DFT results

Task: estimate the DD-PBE0 on HSE06 geometries result for interstitial W in zinc-blende GaAs (F-43m) (charge +2, spin 1, about C3v symmetry, nucleus: Ga with 4 As at 2.44 to 2.50 Å, 4.69 Å from the atom with the most spin, mean of 3 alike).
Answer: net spin on the atom (in its Voronoi cell) 0.001 electrons

Task: estimate the DD-PBE0 on HSE06 geometries result for a Zr atom occupying a Hf lattice site complexed with a Ti atom occupying a Hf lattice site in monoclinic hafnium dioxide (charge -2, spin 1, about C1 symmetry, nucleus: Hf with 7 O at 2.05 to 2.27 Å, 3.39 Å from the atom with the most spin).
Answer: net spin on the atom (in its Voronoi cell) 0.011 electrons

Task: estimate the r²SCAN on HSE06 geometries result for a Pd atom occupying a Si lattice site in 4H-carborundum (4H polytype, charge -1, spin 3/2, on the hexagonal site of Si, about C3v symmetry, nucleus: C with 4 Si at 1.87 to 1.90 Å, 4.79 Å from the atom with the most spin, mean of 3 alike).
Answer: net spin on the atom (in its Voronoi cell) 0.019 electrons

Task: estimate the DFT-HSE06 result for an Al vacancy defect complexed with a Zr atom occupying an Al lattice site in aluminium nitride (AlN) (charge -1, spin 1/2, about C1 symmetry, nucleus: Zr with 5 N at 1.93 to 2.52 Å, part of the defect, 4.27 Å from the atom with the most spin).
Answer: net spin on the atom (in its Voronoi cell) 0.001 electrons

Task: estimate the PBEsol on HSE06 geometries result for a Hg atom occupying a Si lattice site in α-quartz silicon(IV) oxide (#154) (charge -1, spin 1/2, about C2 symmetry, nucleus: Hg with 4 O at 1.98 to 2.20 Å, part of the defect and with the most spin).
Answer: net spin on the atom (in its Voronoi cell) 0.223 electrons

Q: What does r²SCAN on HSE06 geometries give for a Ga atom occupying a P lattice site in indium monophosphide (InP) (charge +3, spin 1/2, about Cs symmetry, nucleus: P with 4 In at 2.56 to 2.59 Å, 3.21 Å from the atom with the most spin, mean of 2 alike) (remark: this charge is never the stable one)?
A: The net spin on the atom (in its Voronoi cell) is 0.086 electrons.

Task: estimate the PBEsol on HSE06 geometries result for Ga on Hf's site next to Ta on Hf's site in HfZrO4 (Pc) (polar orthorhombic phase, Hf and Zr in alternate (001) planes, charge -1, spin 1/2, about C1 symmetry, nucleus: Zr with 7 O at 2.03 to 2.29 Å, 3.44 Å from the atom with the most spin).
Answer: net spin on the atom (in its Voronoi cell) 0.028 electrons

Task: estimate the r²SCAN on HSE06 geometries result for Zn on Sn's site in rutile SnO2 (P42/mnm) (charge -1, spin 1/2, about Cs symmetry, nucleus: Sn with 6 O at 2.00 to 2.13 Å, 2.13 Å from the atom with the most spin).
Answer: net spin on the atom (in its Voronoi cell) -0.007 electrons

Task: estimate the PBEsol on HSE06 geometries result for a N atom occupying an O lattice site complexed with a F atom occupying an O lattice site in cubic yttrium(III) oxide (charge -1, spin 1/2, about C1 symmetry, nucleus: Y with 6 O at 2.24 to 2.38 Å, 3.82 Å from the atom with the most spin) (remark: this charge is never the stable one).
Answer: net spin on the atom (in its Voronoi cell) 0.128 electrons

Q: What does PBEsol on HSE06 geometries give for F on O's site next to Y on Ge's site in alpha-quartz GeO2 (P3121) (charge -1, spin 1/2, about C1 symmetry, nucleus: F with 1 Y at 2.16 Å and 1 Ge at 2.17 Å, part of the defect, 2.17 Å from the atom with the most spin) (remark: this charge is never the stable one)?
A: The net spin on the atom (in its Voronoi cell) is 0.126 electrons.

Task: estimate the DFT-HSE06 result for the Co interstitial complexed with substitutional Zn in elemental silicon (Si) (charge 0, spin 1/2, about Cs symmetry, nucleus: Si with 4 Si at 2.34 to 2.36 Å, 4.8 Å from the atom with the most spin) (remark: the ground state is unsure; may be spin-contaminated).
Answer: net spin on the atom (in its Voronoi cell) -0.038 electrons, net s spin on the atom (in its PAW sphere) -0.002 electrons, net p spin on the atom (in its PAW sphere) -0.017 electrons and net d spin on the atom (in its PAW sphere) -0.001 electrons

Task: estimate the PBEsol on HSE06 geometries result for a Hf atom occupying a La lattice site complexed with a F atom occupying an O lattice site in hexagonal lanthanum(III) oxide (#164) (charge -1, spin 1/2, on the O site with 6 La at a mean 2.73 Å, about C1 symmetry, nucleus: La with 7 O at 2.32 to 2.79 Å, 6.68 Å from the atom with the most spin) (remark: the cell is far too small for this state).
Answer: net spin on the atom (in its Voronoi cell) 0.006 electrons

Task: estimate the r²SCAN on HSE06 geometries result for Ag on Zn's site next to N on O's site in wurtzite ZnO (P63mc) (charge +3, spin 1/2, about Cs symmetry, nucleus: Ag with 2 O at 2.00 Å and 1 N at 2.04 Å, part of the defect, 2.04 Å from the atom with the most spin).
Answer: net spin on the atom (in its Voronoi cell) -0.030 electrons

Q: What does r²SCAN on HSE06 geometries give for a native O interstitial complexed with a Ti atom occupying a Zr lattice site in monoclinic zirconium oxide (#14) (charge -1, spin 1/2, about C1 symmetry, nucleus: Zr with 7 O at 2.06 to 2.28 Å, 3.2 Å from the atom with the most spin) (remark: this charge is never the stable one)?
A: The net spin on the atom (in its Voronoi cell) is -0.006 electrons.

Q: What does DFT-HSE06 give for a Cr atom occupying a Ga lattice site in gallium monophosphide (GaP) (charge -2, spin 5/2, about Td symmetry, nucleus: Ga with 4 P at 2.36 to 2.37 Å, 5.44 Å from the atom with the most spin, mean of 6 alike)?
A: The net spin on the atom (in its Voronoi cell) is 0.001 electrons.

Task: estimate the r²SCAN on HSE06 geometries result for substitutional Sn complexed with substitutional Mg in cubic diamond (carbon) (charge -1, spin 1/2, about C1 symmetry, nucleus: Mg with 9 C at 1.82 to 2.07 Å and 1 Sn at 2.30 Å, part of the defect, 1.82 Å from the atom with the most spin).
Answer: net spin on the atom (in its Voronoi cell) 0.014 electrons

Q: What does DD-PBE0 on HSE06 geometries give for the H interstitial complexed with the vacancy in germanium (Ge) (at the measured lattice, charge 0, spin 1/2, about Cs symmetry, nucleus: Ge with 4 Ge at 2.44 to 2.49 Å, 5.89 Å from the atom with the most spin, mean of 2 alike) (remark: probably depends on the cell's size; sensitive to the k-mesh)?
A: The net spin on the atom (in its Voronoi cell) is 0.033 electrons.

Task: estimate the r²SCAN on HSE06 geometries result for an O vacancy defect complexed with a La atom occupying a Hf lattice site in zircon-type hafnium(IV) silicate (charge 0, spin 1/2, about Cs symmetry, nucleus: O with 1 Si at 1.64 Å and 2 Hf at 2.11 to 2.32 Å, 3.29 Å from the atom with the most spin, mean of 2 alike) (remark: this charge is never the stable one).
Answer: net spin on the atom (in its Voronoi cell) 0.021 electrons

Task: estimate the DD-PBE0 on HSE06 geometries result for a B atom occupying a Si lattice site complexed with an Al atom occupying a Si lattice site in sinoite (disilicon dinitride oxide) (charge +1, spin 3/2, about C1 symmetry, nucleus: Si with 1 O at 1.61 Å and 3 N at 1.69 to 1.78 Å, 1.78 Å from the atom with the most spin).
Answer: net spin on the atom (in its Voronoi cell) -0.002 electrons

Task: estimate the DD-PBE0 on HSE06 geometries result for a Si vacancy defect complexed with a Sn atom occupying a Ge lattice site in zinc-blende Si₀.₅Ge₀.₅ (#216) (an ordered alloy, charge 0, spin 1, about C3v symmetry, nucleus: Si with 4 Ge at 2.39 to 2.41 Å, 2.4 Å from the atom with the most spin, mean of 6 alike) (remark: the ground state is unsure; probably depends on the cell's size).
Answer: net spin on the atom (in its Voronoi cell) 0.039 electrons

Q: What does PBEsol on HSE06 geometries give for a Mg atom occupying a Si lattice site complexed with a B atom occupying a Si lattice site in β-trisilicon tetranitride (charge 0, spin 1/2, about C1 symmetry, nucleus: Si with 4 N at 1.70 to 1.85 Å, 1.85 Å from the atom with the most spin)?
A: The net spin on the atom (in its Voronoi cell) is 0.000 electrons.

Task: estimate the r²SCAN on HSE06 geometries result for Ni on Ti's site in rutile TiO2 (P42/mnm) (charge -2, spin 1, about D2h symmetry, nucleus: Ni with 6 O at 2.04 to 2.05 Å, part of the defect and with the most spin).
Answer: net spin on the atom (in its Voronoi cell) 1.645 electrons

Q: What does PBEsol on HSE06 geometries give for the Co interstitial in alpha-aluminium oxide (charge 0, spin 1/2, about C1 symmetry, nucleus: Co with 4 O at 1.91 to 2.24 Å and 1 Al at 2.07 Å, part of the defect and with the most spin) (remark: this charge is never the stable one)?
A: The net spin on the atom (in its Voronoi cell) is 0.981 electrons.

Task: estimate the PBEsol on HSE06 geometries result for a native N interstitial complexed with a Sc atom occupying a Ga lattice site in gallium mononitride (GaN) (charge +1, spin 1, about Cs symmetry, nucleus: Sc with 6 N at 2.03 to 2.64 Å, part of the defect, 2.12 Å from the atom with the most spin).
Answer: net spin on the atom (in its Voronoi cell) 0.078 electrons